hcp Ru (20-25)[1-210] symmetric tilt grain boundary; RPBE (remark: the same calculation in r2SCAN missed its lab check); σGB (grain boundary energy): 1.439 J/m^2
Σ5 (430)/(100)[001] asymmetric tilt grain boundary in bcc Nb; r²SCAN (remark: this method missed its lab check; may depend on the cell's size); grain boundary formation energy: 1.269 J/m^2; excess volume per unit interface area: 0.20 Å
Σ9 [1-10] ATGB with (111) and (-1-15) boundary planes in Rh (fcc); RPBE (remark: the same calculation in r2SCAN missed its lab check); σGB (grain boundary energy): 1.116 J/m^2
asymmetric 45.0° grain boundary (4 -4 1)/(-1 -14 10) (Σ99) in fcc Ir; GGA-PBEsol (remark: not checked against measurements); grain boundary formation energy: 2.12 J/m^2
Σ17 symmetric tilt grain boundary with boundary plane (530) and tilt axis [001] in IrAl (CsCl structure); GGA-PBEsol (remark: not checked against measurements); σGB (grain boundary energy): 1.461 J/m^2
(11-23)[1-100] symmetric tilt GB in hcp Zr; r²SCAN (remark: this method missed its lab check; a lower structure may exist); grain boundary formation energy: 0.68 J/m^2; excess volume per unit interface area: 0.14 Å
the Σ43 (335)[1-10] symmetric tilt grain boundary in rock-salt HfN; GGA-PBEsol (remark: not checked against measurements); σGB (grain boundary energy): 2.326 J/m^2
(-103) twin boundary in monoclinic HfO2; r²SCAN (remark: not checked against measurements; a lower structure may exist; may depend on the cell's size); σGB (grain boundary energy): 1.558 J/m^2; interfacial excess volume per unit area: 0.63 Å
the (31-42) twin boundary in WC-type MoP; r²SCAN (remark: not checked against measurements); grain boundary formation energy: 1.899 J/m^2; excess volume per unit interface area: 0.28 Å
Σ27 (552)[1-10] symmetric tilt grain boundary in CsCl-type RuAl; r²SCAN (remark: not checked against measurements); σGB (grain boundary energy): 1.704 J/m^2; interfacial excess volume per unit area: 0.40 Å
Σ25(534)[11-2] symmetric tilt boundary in an fcc Cu bicrystal; GGA-PBEsol (remark: the same calculation in r2SCAN missed its lab check); σGB (grain boundary energy): 0.924 J/m^2
Σ27 (115)[1-10] symmetric tilt grain boundary in diamond-cubic C; r²SCAN (remark: not checked against measurements; a lower structure may exist); σGB (grain boundary energy): 2.721 J/m^2; interfacial excess volume per unit area: 0.42 Å
asymmetric 48.2° grain boundary (5 -7 1)/(-1 -1 1) (Σ15) in bcc Mo; GGA-PBEsol (remark: not checked against measurements); grain boundary formation energy: 2.11 J/m^2
Σ3 (111)[1-10] symmetric tilt grain boundary in bcc W; RPBE (remark: the same calculation in r2SCAN missed its lab check); σGB (grain boundary energy): 2.274 J/m^2
(211) twin boundary in θ-CuAl2; GGA-PBEsol (remark: not checked against measurements); σGB (grain boundary energy): 0.306 J/m^2
the Σ5 (310)[001] symmetric tilt grain boundary in rutile TiO2; GGA-PBEsol (remark: not checked against measurements; may depend on the cell's size); σGB (grain boundary energy): 0.902 J/m^2
the asymmetric 77° grain boundary (-7 1 5)/(0 1 -2) in C54 TiSi2, with a the shortest axis and c the longest; r²SCAN (remark: not checked against measurements); grain boundary formation energy: 1.56 J/m^2
Σ9 (221)[1-10] symmetric tilt grain boundary in CsCl-type NiAl; r²SCAN (remark: not checked against measurements; a lower structure may exist); grain boundary formation energy: 1.198 J/m^2; excess volume per unit interface area: 0.50 Å
Σ3 (0001) twin boundary in corundum Al2O3; GGA-PBEsol (remark: not checked against measurements); σGB (grain boundary energy): 0.696 J/m^2
(120) twin boundary in monoclinic ZrO2; r²SCAN (remark: not checked against measurements); σGB (grain boundary energy): 1.520 J/m^2; interfacial excess volume per unit area: 0.25 Å
Σ55 (9-52)[11-2] symmetric tilt grain boundary in bcc Ta; r²SCAN (remark: this method missed its lab check; may depend on the cell's size); σGB (grain boundary energy): 1.362 J/m^2; interfacial excess volume per unit area: 0.24 Å
the Σ13 (510)[001] symmetric tilt grain boundary in fcc Ag; GGA-PBEsol (remark: the same calculation in r2SCAN missed its lab check); σGB (grain boundary energy): 0.650 J/m^2
Σ3 [1-10] (55-1)/(117) ATGB in rocksalt TaC; RPBE (remark: not checked against measurements; a lower structure may exist); σGB (grain boundary energy): 1.635 J/m^2
Σ9 (221)[1-10] symmetric tilt grain boundary in rock-salt ZrN; r²SCAN (remark: not checked against measurements); grain boundary formation energy: 2.142 J/m^2; excess volume per unit interface area: 0.57 Å
the Σ15 (5-12)[11-2] symmetric tilt grain boundary in diamond-cubic Si; HSE (remark: not checked against measurements; may depend on the cell's size); σGB (grain boundary energy): 0.808 J/m^2
Σ3 (771)/(113)[1-10] asymmetric tilt grain boundary in fcc Au; RPBE (remark: the same calculation in r2SCAN missed its lab check; sensitive to the k-points); σGB (grain boundary energy): 0.146 J/m^2
asymmetric 40.5° grain boundary (5 -14 3)/(-5 -13 6) (Σ23) in CsCl-type ScAl; RPBE (remark: not checked against measurements; may depend on the cell's size); grain boundary formation energy: 0.6 J/m^2
Σ13 (320)[001] symmetric tilt grain boundary in rutile SnO2; GGA-PBEsol (remark: not checked against measurements; may depend on the cell's size); σGB (grain boundary energy): 1.547 J/m^2
the Σ5 (430)/(100)[001] asymmetric tilt grain boundary in rock-salt TiN; GGA-PBEsol (remark: not checked against measurements); σGB (grain boundary energy): 2.186 J/m^2
the (43-73) twin boundary in WC-type TaN; RPBE (remark: not checked against measurements); σGB (grain boundary energy): 2.365 J/m^2
(-401) twinning boundary in the β polymorph of Ga2O3; r²SCAN (remark: not checked against measurements); σGB (grain boundary energy): 0.981 J/m^2; interfacial excess volume per unit area: 0.09 Å
(30-31) twin interface in WC with the WC-type structure; RPBE (remark: not checked against measurements); σGB (grain boundary energy): 3.078 J/m^2